DFT results

r2SCAN run on Pd2BaSi4 (space group I4/mmm) finished: magnitude of e²qQ/h at the Pd site = 3.53 MHz, max. NQR freq. (Pd) = 1.06 MHz, electric field gradient Vzz at Si = 1.03 ×10²¹ V/m², Si-site field-gradient asymmetry parameter = 0.24
r2SCAN run on TiAuZn (space group P63/mmc) finished: magnitude of e²qQ/h at the Zn site = 20.0 MHz, max. NQR freq. (Zn) = 6.00 MHz
r2SCAN+rVV10 run on Ga2InRbI8 (space group P-3) finished: magnitude of e²qQ/h at the In site = 37.4 MHz, max. NQR freq. (In) = 6.23 MHz, electric field gradient Vzz at Ga = -0.70 ×10²¹ V/m², Ga-site field-gradient asymmetry parameter = 0.00, magnitude of e²qQ/h at the Ga site = 2.88 MHz, max. NQR freq. (Ga) = 1.44 MHz
r2SCAN+U run on Mn2ZnNa2O6 (space group C2/m) finished: magnitude of e²qQ/h at the Zn site = 11.6 MHz, max. NQR freq. (Zn) = 3.26 MHz, electric field gradient Vzz at Mn = 1.20 ×10²¹ V/m², Mn-site field-gradient asymmetry parameter = 0.48, magnitude of e²qQ/h at the Mn site = 9.55 MHz, max. NQR freq. (Mn) = 2.75 MHz